formula, system, method, remark, quadrupole coupling C_Q of ¹⁷O [MHz], field-gradient asymmetry η
a-InGaZnO4 (cooling rate 3 K/ps), "O atom (bonded to 3 In and 1 Zn; 2.84 Å from the defect) at interstitial H (charge -1; as a hydroxyl; nearest metals Zn at 2.3 Å, Zn at 2.6 Å, Zn at 2.6 Å, In at 2.7 Å and Zn at 2.9 Å)", r²SCAN, "such values missed their lab check; a learned potential made the glass; metals trap two of the electrons, and in HSE06 such forms are almost never as stable as charge +1; includes a lasting rearrangement of the glass", 1.65, 0.52